DFT results

## CdO4Sn3 (space group P4mm, #99)
r2SCAN+rVV10 results
formation energy: -1.29 eV per atom

## C32H34N2O2Se2 (space group P-1, #2)
rVV10 results
formation energy: -0.15 eV per atom

## CoCu6 (space group Fmmm)
MACE-MPA-0 (machine-learned potential) results
formation energy: 0.08 eV per atom

## LaNNi2Si (space group Cmcm, #63)
r2SCAN meta-GGA results
formation energy: -0.85 eV per atom

## HfPbRh (space group Pnma, #62)
r2SCAN+rVV10 results
formation energy: -0.38 eV per atom

## Ge2S2Se8Sn3 (space group P3m1, #156)
SevenNet-l3i5+D3(BJ) (machine-learned potential) results
formation energy: -0.31 eV per atom

## TiWPt2Al4 (space group Pmm2)
rMS-RPBEl results
remark: doubtful: it includes the strain energy of another functional's geometry
formation energy: -0.50 eV per atom

## Cs4PtO4 (space group C2/m)
DFT-LDA results
remark: doubtful: it includes the strain energy of another functional's geometry
formation energy: -1.52 eV per atom